DFT results

Within r²SCAN, the (10-11) surface of Ga3Ni4Sb (space group R3) (remark: on the NiGa side of (10−11), with the saddle 0.25 eV below the gas) is found to have a barrier to splitting gaseous H2 in r2SCAN of 0 eV.
Within r²SCAN, the (11-20) surface of Te2Se (space group P6_3mc) (remark: on (11−20), next to Se) is found to have a barrier to splitting gaseous H2 in r2SCAN of 1.01 eV, an energy of H2's fragments side by side in r2SCAN of 0.26 eV and a transition-state energy for splitting H2 in r2SCAN of 1.01 eV.
The (11-20) surface of Hg5Se4S (space group R3m) was studied in r²SCAN (remark: on (11−20), next to Hg and S), where its barrier to splitting gaseous H2 in r2SCAN equals 0.92 eV, its energy of H2's fragments side by side in r2SCAN equals 0.11 eV and its transition-state energy for splitting H2 in r2SCAN equals 0.92 eV.
The (011) surface of Co3GeAs2 (space group Pnma) was studied in r²SCAN (remark: on (011), nearest to Co), where its barrier to splitting gaseous H2 in r2SCAN equals 0.08 eV.
Within r²SCAN, the (110) surface of AlNbO4 (space group I41md) (remark: on (110), next to Nb and O) is found to have a barrier to splitting gaseous H2 in r2SCAN of 0.58 eV, a barrier to splitting adsorbed H2 in r2SCAN of 0.78 eV, a transition-state energy for splitting H2 in r2SCAN of 0.58 eV and an energy of H2's fragments side by side in r2SCAN of 0.17 eV.
The (0 0 1) surface of zirconium silicon selenide (ZrSiSe) (space group P4/nmm) was studied in r²SCAN (remark: on (001), next to Se and Zr), where its barrier to splitting gaseous H2 in r2SCAN equals 2.12 eV, its transition-state energy for splitting H2 in r2SCAN equals 2.12 eV and its energy of H2's fragments side by side in r2SCAN equals 1.86 eV.
The (001) surface of Ni2PtAl2Ge (space group P4/mmm) was studied in r²SCAN (remark: on (001), nearest to Ni), where its barrier to splitting gaseous H2 in r2SCAN equals 0.64 eV, its transition-state energy for splitting H2 in r2SCAN equals 0.57 eV and its energy of H2's fragments side by side in r2SCAN equals 0.18 eV.
Within r²SCAN, the (1 1 0) surface of BiGa4As3 (space group P-43m) (remark: on the GaAs side of (110), next to As and Ga) is found to have a barrier to splitting gaseous H2 in r2SCAN of 0.77 eV, an energy of H2's fragments side by side in r2SCAN of -0.22 eV and a transition-state energy for splitting H2 in r2SCAN of 0.77 eV.
The (0001) surface of MgZn2N2 (space group P-3m1) was studied in r²SCAN (remark: on (0001), next to N and Zn), where its barrier to splitting gaseous H2 in r2SCAN equals 0.72 eV, its energy of H2's fragments side by side in r2SCAN equals -0.35 eV and its transition-state energy for splitting H2 in r2SCAN equals 0.72 eV.
Within r²SCAN, the (1 0 0) surface of SnMgRb2O4 (space group I-4) (remark: on (100), next to O and Rb) is found to have a barrier to splitting gaseous H2 in r2SCAN of 0.12 eV, a barrier to splitting adsorbed H2 in r2SCAN of 0.23 eV, a transition-state energy for splitting H2 in r2SCAN of 0.12 eV and an energy of H2's fragments side by side in r2SCAN of 0.11 eV.
The (3 1 -1) surface of Ta4O9 (space group C2/c) was studied in the study of a molecule's splitting in DFT (r²SCAN, on a path from the gas that only a learned potential relaxed) (remark: on (31−1)), where its barrier to splitting gaseous H2 in r2SCAN equals 0 eV.
The (10-14) surface of Al3C (space group R-3m) was studied in r²SCAN (remark: on (10−14), nearest to Al), where its barrier to splitting gaseous H2 in r2SCAN equals 0.58 eV and its transition-state energy for splitting H2 in r2SCAN equals 0.58 eV.